First-principles data

Formula, Space group, System, Functional, Result
SrLa5Au6, Cmmm, "(010) surface, 7.9 Å film", r²SCAN, density of states within about 0.2 eV of the Fermi level 0.885 states/eV per atom
Zr2VSe6, R-3, -, BEEF-vdW, density of states within about 0.2 eV of the Fermi level 0.563 states/eV per atom; spin polarisation near the Fermi level 80.61 %; largest spin moment on one atom 1.333 μB